Calculated properties

Ca3PdCu (P21/m), (010) surface, 6.3 Å film by HSE06 → calculated band gap 0.00 eV
Ca3FeN3(110) surface (Cmcm), 12.8-Å-thick slab by HSE06 → calculated band gap 0.21 eV
ordered InP0.25As0.75 (R-3m), neutral indium vacancy (VIn) (next to 6 As), 32-site supercell, all Δμ = 0 relative to the elemental phases by PET-OMat-S (machine-learned potential) → defect formation enthalpy ΔHf 1.46 eV
Ti6CO2(001) surface (Pnnm), 17.8-Å-thick slab by MACE-MPA-0 (machine-learned potential) → surface energy γ 1.92 J m-2
Ra2Sn(111) surface (Fm-3m), 4.9-Å-thick slab by WC (remark: doubtful: it includes the strain energy of another functional's geometry) → surface energy γ 0.31 J m-2
MgZn5S5Se (P3m1), phosphorus dopant on a selenium site (PSe), 1-in-4 replacement by MACE-MPA-0 (machine-learned potential) → ΔE_sub 1.32 eV
UNi2In (Fm-3m), Zr substituting for U, 1 in 8 by PBEsol → unit-cell edge length a 6.362 angstrom, average distance from the dopant site to its 8 nearest neighbors 2.827 angstrom, ΔV_atom/V_atom -0.676 %
Nb2IrCo3(10-10) surface (P63/mmc), 4.1-Å-thick slab by HSE12s (remark: doubtful: the cells may be in different spin or electronic states, so their differences needn't come from the stated change) → E_vac − EF 3.65 eV
Fe7Ni2 (P-3m1) by PBEsol → cell volume per atom 11.1 Å^3/atom
LiScI4 (C2/m) by PET-MAD-S 1.6+D3(BJ) (machine-learned potential) → enthalpy of formation -1.67 eV per atom
ordered Ga0.75Al0.25P0.25Sb0.75 (Pmm2), tin dopant on an aluminum site (SnAl), 1-in-4 replacement by SCAN → calculated HOMO-LUMO gap 0.000 eV
ZrIr4Sn6(001) surface (I-42m), 9.6-Å-thick slab by SOGGA → E_vac − EF 4.52 eV
ordered Cd0.75Zn0.25S0.25Te0.75 (Amm2) by r²SCAN → unit-cell edge length a 4.409 angstrom, lattice parameter b 8.949 angstrom, cell parameter along the c axis 12.54 angstrom
LaZnSi(110) surface (I41md), 7.5-Å-thick slab by r2SCAN+SOC → E_vac − EF 3.38 eV
HgGeSe(010) surface (P21/m), 4.0-Å-thick slab by PBEsol → E_vac − E_VBM 4.96 eV
ordered AlP0.125As0.875 (R3), neutral phosphorus self-interstitial (P_i), supercell size: 64 atoms by r²SCAN → net spin magnetic moment per cell 1 Bohr magnetons, maximum local spin moment 0.226 Bohr magnetons
Pt2NiAg (R-3m), (11-20) surface, 8.2 Å film by HSE06 (remark: doubtful: it includes the strain energy of another functional's geometry) → surface energy γ 1.69 J m-2
Sc2Co2Si(100) surface (Immm), 7.5-Å-thick slab by TM → E_vac − EF 3.78 eV
Sc6Sn2O (P-3m1), (0001) surface, 20.4 Å film by HISS → calculated band gap 0.00 eV
TaAu2 (Cmmm) by r²SCAN → bulk modulus 208 GPa
CaAu3Zn3(0001) surface (P63/m), 8.4-Å-thick slab by r²SCAN → surface energy γ 0.91 J m-2
MnNi5Zn6 (Immm) by PBEsol → longitudinal wave velocity of the polycrystalline aggregate 5.298 km s⁻¹, vt (polycrystal) 2.696 km s⁻¹, Debye temperature from elastic wave velocities 395.8 K
YNiSn (P-62m), (10-10) surface, 12.5 Å film by PET-OMat-S (machine-learned potential) → surface energy γ 1.22 J m-2
Pt8Ag(0001) surface (P-31m), 6.8-Å-thick slab by MS1 → E_vac − EF 5.77 eV